Ga2AlSb3 in C2221, (110) surface, 17.4 Å film
functional: r²SCAN+D3(BJ)-ATM
remark: doubtful: it includes the strain energy of another functional's geometry
specific surface energy: 1.07 J m⁻²

CsFe₂SiAs(100) in I4mm, 7.3 Å film
functional: DFT (PBE)
remark: doubtful: it includes the strain energy of another functional's geometry
specific surface energy: 0.72 J m⁻²

LiBeAs in P4/nmm, (001) surface, 6.1 Å film
functional: DFT (PBEsol)
remark: doubtful: it includes the strain energy of another functional's geometry
specific surface energy: 0.36 J m⁻²

rocksalt InN(001), 11.6 Å film
functional: DFT-LDA
remark: doubtful: it includes the strain energy of another functional's geometry
specific surface energy: 1.11 J m⁻²

InScO₃(001) in C2/m, 6.6 Å film
functional: MACE-MPA-0 (machine-learned potential)
specific surface energy: 0.73 J m⁻²

ScAlN₂(110) in P4/mmm, 4.3 Å film
functional: MACE-MPA-0+D3(BJ) (machine-learned potential)
specific surface energy: 1.43 J m⁻²

NiCuAl₃(112̄0) in P3m1, 8.1 Å film
functional: DFT (PBE)
remark: doubtful: it includes the strain energy of another functional's geometry
specific surface energy: 1.34 J m⁻²

Pt₂GeSi(001) in P2₁/c, 7.3 Å film
functional: PET-OMAD-S (machine-learned potential)
specific surface energy: 1.48 J m⁻²